r2SCAN gives ScTaN<sub>2</sub> (space group P6<sub>3</sub>/mmc, no. 194) a daylight transmittance at a film thickness of 200 nm of 0.00 %, a LSPR quality factor −ε′/ε″ (λ = 555 nm) of 0.00, a spectral reflectance at 555 nm of 49 % and a difference in %R between polarizations (λ = 555 nm) of 2 points.
r2SCAN gives Sr<sub>2</sub>AlRhO<sub>6</sub> (space group P6<sub>3</sub>mc, no. 186) a daylight transmittance at a film thickness of 200 nm of 14 %, a LSPR quality factor −ε′/ε″ (λ = 555 nm) of 0.00, a spectral reflectance at 555 nm of 7 % and a difference in %R between polarizations (λ = 555 nm) of 2 points.
r2SCAN gives Sc<sub>17</sub>CO<sub>6</sub>N<sub>10</sub> (space group C2/m, no. 12) a daylight transmittance at a film thickness of 200 nm of 20 % and a spectral reflectance at 555 nm of 6 %.